Simulation summary

When a surface Mo atom (bonded to 10 Mo, and to 2 C of the adsorbate; level with the adsorbate-free surface's top heavy atom) beside intact adsorbed W(CO)6 on bare Mo(110) (coverage 0.89 per nm²) is calculated with r2SCAN+rVV10 (remark: partly dissociated, with a bond stretched by over 18%), the length of the shortest molybdenum–molybdenum bond is 2.65 Å, the largest bond length d(Mo–Mo) is 3.35 Å, the minimum substrate–adsorbate bond length d(Mo–C) is 2.06 Å and the longest Mo–C(ads) bond length is 2.60 Å.